Computed values

rev-vdW-DF2 run on β-Si3N4(0001) with 6.0 NH2 and 6.0 NH per nm², band of the Si-N stretch of NH2 bonded to Si (mixed with the motion of the slab's own bonds; 5 modes per cell) at the reacting site before the step Mo(CO)6 → Mo(CO)5* + CO, 1.5 nm² cell finished: d_avg of the bonds involved in the stretching mode = 1.741 Å
PBEsol run on (101) surface of α-cristobalite SiO2 with 4.9 Q³ silanols/nm², band of the Si-O stretch of OH bonded to Si (mixed with the bend of OH bonded to Si; motion of the slab's own bonds; 5 modes per cell) at the reacting site before the step O-H* + Ru(EtCp)(dmpd) → O-Ru(dmpd)* + EtCpH (dmpd = 2,4-dimethylpentadienyl), 1.6 nm² surface cell finished: d_avg of the bonds involved in the stretching mode = 1.641 Å
PBEsol run on pristine Mo(110), band of the antisymmetric C-H stretch of CH3 bonded to O (2 modes per cell) at the reacting site before the step OMe* → H2C=O* + H* (earlier: OMe is adsorbed alone), 1.1 nm² surface cell finished: d_avg of the bonds involved in the stretching mode = 1.103 Å